Calculated properties

DFT-r2SCAN predicts that Ti4MoSb (space group P3m1) has a calculated density of 6.63 g/cm³, an E_coh per atom of 4.76 eV atom⁻¹ and a total DOS at the Fermi energy of 0.375 per eV per atom. In the lab, GeF2 (P212121) shows a cohesive energy of 4.19 eV per atom (heats of formation). In the lab, GeF2 (orthorhombic, P212121) shows a density of 3.64 g/cm³ (298 K). DFT-r2SCAN predicts that germanium difluoride (space group P41212) has a calculated density of 3.72 g/cm³, an E_hull (compound itself excluded from the hull) of 12 meV atom⁻¹ and an E_coh per atom of 4.05 eV atom⁻¹.